First-principles data

compound & space group & system & measured & method & remark & result \\
\hline
C54 TiSi$_{2}$ & Fddd & compare: structure & formation enthalpy -42.9 kcal/mol (orthorhombic) & BEEF-vdW & - & DFT formation energy E$_{form}$ (BEEF-vdW) -0.531 eV per atom; σ(ΔE$_{f}$) over the BEEF-vdW ensemble 0.237 eV per atom; ensemble standard deviation of the energy relative to the lower-energy structure reported in its trial 33 meV/atom; proportion of the ensemble in which it is energetically favoured over the lower-lying structure from its trial report 41 % \\
NiSi$_{3}$As & P$\bar{3}$m1 & compare: mixture & - & BEEF-vdW & - & DFT formation energy E$_{form}$ (BEEF-vdW) -0.166 eV per atom; σ(ΔE$_{f}$) over the BEEF-vdW ensemble 0.074 eV per atom; ensemble uncertainty of the reaction energy for formation from the competing phases 23 meV/atom; ensemble probability of stability against decomposition into its competing phases 6 % \\
Cs$_{2}$ThB$_{6}$O$_{12}$ & R$\bar{3}$ & compare: mixture & - & BEEF-vdW & relaxed again to a c axis 9% longer than its try's & DFT formation energy E$_{form}$ (BEEF-vdW) -2.642 eV per atom; σ(ΔE$_{f}$) over the BEEF-vdW ensemble 0.232 eV per atom; ensemble uncertainty of the reaction energy for formation from the competing phases 26 meV/atom; ensemble probability of stability against decomposition into its competing phases 62 % \\
B1 NbC & - & compare: mixture & formation enthalpy -140 kJ/mol (NaCl-type) & BEEF-vdW & - & DFT formation energy E$_{form}$ (BEEF-vdW) -0.523 eV per atom; σ(ΔE$_{f}$) over the BEEF-vdW ensemble 0.196 eV per atom; ensemble uncertainty of the reaction energy for formation from the competing phases 32 meV/atom; ensemble probability of stability against decomposition into its competing phases 28 % \\
LaIr2B2C & I4/mmm & compare: mixture & - & BEEF-vdW & - & DFT formation energy E$_{form}$ (BEEF-vdW) -0.564 eV per atom; σ(ΔE$_{f}$) over the BEEF-vdW ensemble 0.079 eV per atom; ensemble uncertainty of the reaction energy for formation from the competing phases 25 meV/atom; ensemble probability of stability against decomposition into its competing phases 3 % \\
AuMo$_{6}$S$_{8}$ & R$\bar{3}$ & compare: mixture & - & BEEF-vdW & - & DFT formation energy E$_{form}$ (BEEF-vdW) -0.609 eV per atom; σ(ΔE$_{f}$) over the BEEF-vdW ensemble 0.091 eV per atom; ensemble uncertainty of the reaction energy for formation from the competing phases 43 meV/atom; ensemble probability of stability against decomposition into its competing phases 4 % \\
Ni3Sb2Se2 & P-3m1 & compare: mixture & - & BEEF-vdW & - & DFT formation energy E$_{form}$ (BEEF-vdW) -0.218 eV per atom; σ(ΔE$_{f}$) over the BEEF-vdW ensemble 0.097 eV per atom; ensemble uncertainty of the reaction energy for formation from the competing phases 20 meV/atom; ensemble probability of stability against decomposition into its competing phases 14 % \\
Cs$_{2}$Pt$_{3}$CdTl$_{4}$ & P6/mmm & compare: mixture & - & BEEF-vdW & - & DFT formation energy E$_{form}$ (BEEF-vdW) -0.189 eV per atom; σ(ΔE$_{f}$) over the BEEF-vdW ensemble 0.085 eV per atom; ensemble uncertainty of the reaction energy for formation from the competing phases 58 meV/atom; ensemble probability of stability against decomposition into its competing phases 45 % \\
Hf$_{2}$N$_{2}$Po & P6$_{3}$/mmc & compare: mixture & - & BEEF-vdW & - & DFT formation energy E$_{form}$ (BEEF-vdW) -1.198 eV per atom; σ(ΔE$_{f}$) over the BEEF-vdW ensemble 0.226 eV per atom; ensemble uncertainty of the reaction energy for formation from the competing phases 73 meV/atom; ensemble probability of stability against decomposition into its competing phases 6 % \\
BaBeSi & P63/mmc & compare: mixture & - & BEEF-vdW & - & DFT formation energy E$_{form}$ (BEEF-vdW) -0.162 eV per atom; σ(ΔE$_{f}$) over the BEEF-vdW ensemble 0.127 eV per atom; ensemble uncertainty of the reaction energy for formation from the competing phases 82 meV/atom; ensemble probability of stability against decomposition into its competing phases 5 % \\